Computed values

Q: What does HSE06 on r2SCAN geometries give for a Ga atom (bonded to 4 O; 3.84 Å from the defect) at an O vacancy (charge +2; the missing O was bonded to 1 In and 2 Ga; nearest metals Ga at 2.1 Å, Ga at 2.4 Å, In at 2.5 Å, Ga at 3.6 Å and Ga at 3.6 Å) in a-In-Ga-O (cation ratio In:Ga = 1:5) (remark: such values missed their lab check; a learned potential made the glass; includes a lasting rearrangement of the glass; the sign means little, as η is near 1)?
A: The quadrupole coupling C_Q of ⁷¹Ga is -16.0 MHz.

Task: estimate the PBEsol on HSE06 geometries result for a defect pair of substitutional La on the Hf site and substitutional In on the Hf site in m-HfO2 (charge -1, spin 1/2, about C1 symmetry, nucleus: Hf with 7 O at 2.03 to 2.31 Å, 2.16 Å from the atom with the most spin) (remark: this charge is never the stable one).
Answer: net spin on the atom (in its Voronoi cell) 0.003 electrons

Q: What does DD-PBE0 on HSE06 geometries give for Sc on La's site in hexagonal La2O3 (space group P-3m1) (charge -1, spin 1/2, about Cs symmetry, nucleus: La with 7 O at 2.33 to 2.77 Å, 6.73 Å from the atom with the most spin, mean of 2 alike) (remark: the cell is far too small for this state)?
A: The net spin on the atom (in its Voronoi cell) is 0.004 electrons.

Task: estimate the DFT-r2SCAN result for Zn/Ti co-substituted wurtzite Al0.75Sc0.25N with cation-site fractions of 8.33% Zn and 8.33% Ti (stress-free, single Al28Sc12Ti4Zn4N48 special quasirandom structure, lowest-barrier path found without constraints for polarization reversal in 48 formula units) (remark: not checked against measurements).
Answer: switching barrier 64.2 meV per formula unit